Calculated properties

## orthorhombic W3GeSi5 (space group Fmm2), niobium atom occupying a tungsten lattice site (Nb_W) (next to 3 Ge and 7 Si), 8.33% Nb
r2SCAN results
length of lattice vector a: 4.575 Å
b-axis lattice constant: 13.72 Å
unit cell dimension c: 7.894 Å
average distance from the dopant site to its 10 nearest neighbors: 2.646 Å
ΔV_atom/V_atom: 0.601 %

## tetragonal Sc4ZrAg3 (space group P4/mmm), gold atom occupying a silver lattice site (Au_Ag) (14-fold site), 1 in 12
r2SCAN results
energy of substitution: -1.27 eV

## Ga2SeTe2 (space group Cc), (010) surface, 7.0 Å film
LDA results
conduction band minimum below the vacuum level: 4.04 eV

## tetragonal Nb4VGa3 (space group I4/mcm)
r2SCAN+SOC results
density of states N(E) averaged over approximately E_F ± 0.4 eV: 0.633 states/eV per atom

## rhombohedral NiCuSn6 (space group R-3)
BLYP results
density of states N(E) averaged over approximately E_F ± 0.4 eV: 0.459 states/eV per atom

## tetragonal MgHfBi (space group I4/mmm), molybdenum atom occupying a hafnium lattice site (Mo_Hf), 1 in 10
r2SCAN results
density of states N(E) averaged over approximately E_F ± 0.4 eV: 0.403 states/eV per atom

## monoclinic Hf2PtGa2 (space group C2/m)
HISS+SOC results
density of states N(E) averaged over approximately E_F ± 0.2 eV: 0.525 states/eV per atom

## In3P2O8 (space group I-43d), S substituting for P, 1 in 8
HSE06 results
theoretical largest energy gap near the Fermi level: 4.143 eV
theoretical HOMO-LUMO energy gap ΔE_HL: 0.000 eV

## stillwellite-type BaBAsO5, neutral oxygen monovacancy (V_O) (next to 1 As), 24-atom cell
r2SCAN results
theoretical largest energy gap near the Fermi level: 4.625 eV
theoretical HOMO-LUMO energy gap ΔE_HL: 4.625 eV

## GeSiC (space group I41md), (100) surface, 10.0 Å film
r2SCAN results
average nearest-neighbor distance: 1.925 Å
film thickness (nucleus to nucleus): 8.961 Å
separation of the closest pair of atoms: 1.802 Å

## full-Heusler Co2MnGa, (110)-oriented surface, 8.0 Å film
vdW-DF-cx results
remark: doubtful: it includes the strain energy of another functional's geometry
specific surface energy: 2.70 J m⁻²

## tetragonal TiTaIr2 (space group P4/mmm), neutral iridium on the titanium site (Ir_Ti), 32-atom cell
LDA results
density of states N(E) averaged over approximately E_F ± 0.4 eV: 0.590 states/eV per atom

## In2Al2NAs3 (space group Pmm2)
r2SCAN results
cell volume per atom: 21.7 Å3/atom

## hexagonal Na3LiC2O6 (space group P-6m2)
PBEsol results
average high-frequency dielectric constant: 2.326
long-wavelength index of refraction (isotropic average): 1.525
refractive index difference n_e − n_o: -0.155

## monoclinic La4Ir2Rh (space group C2/m), (001)-oriented surface, 12.6 Å film
r2SCAN results
specific surface energy: 0.68 J m⁻²

## triclinic In4GaBAs6 (space group P1), neutral indium monovacancy (V_In) (site 3 of 4), 36-atom cell
r2SCAN results
average displacement of first-nearest-neighbor atoms away from the defect site: -0.296 Å
maximum atomic displacement in the host lattice: 0.470 Å

## tetragonal GdAu2Si2 (space group I4/mmm)
HSE12s results
density of states N(E) averaged over approximately E_F ± 0.2 eV: 0.202 states/eV per atom
electron spin polarization in an energy window around E_F: -1.66 %
largest atomic spin magnetic moment: 7.123 μB

## In4Al3P2As5 (space group Cm)
r2SCAN results
length of lattice vector a: 7.176 Å
b-axis lattice constant: 4.143 Å
unit cell dimension c: 23.88 Å

## tetragonal Ti3Ni5 (space group P4/mmm)
PBEsol results
bulk elastic modulus: 189 GPa

## orthorhombic Cd6S5Se (space group C222)
HSE06 results
cell volume per atom: 26.0 Å3/atom

## PtNi3Si4 (space group P21/m), (010) surface, 3.4 Å film
r2SCAN results
average nearest-neighbor distance: 2.268 Å
film thickness (nucleus to nucleus): 2.715 Å
separation of the closest pair of atoms: 2.229 Å

## monoclinic SiTeS (space group C2)
PET-OMat-S+D3(BJ) (machine-learned potential) results
bulk elastic modulus: 14 GPa

## Ag2CdAlTe4 (space group C2)
HSE06 results
density of states N(E) averaged over approximately E_F ± 0.4 eV: 0.485 states/eV per atom

## tetragonal TaVSi2AsP (space group P4mm)
HSE06 results
cell volume per atom: 14.5 Å3/atom